[rev-vdW-DF2//r2SCAN+rVV10] clean TiN(100), reaction Ru(tmm)(CO)3 → Ru(tmm)(CO)2* + CO* (Ru(tmm)(CO)3 = tricarbonyl(trimethylenemethane)ruthenium) at a full inhibitor layer of butylsilane (bound by SiH3(nBu) → SiC4H11* + ½ H2; 5.6 per nm²), less one molecule per cell,, simulation cell cross-section 1.78 nm² (remark: not checked against measurements; an unconfirmed saddle): TS energy relative to separated reactants = 1.49 eV, activation barrier from the adsorbed state = 1.95 eV, change in transition-state energy due to the inhibitor (inhibited − uninhibited, most favorable site on each) = 1.78 eV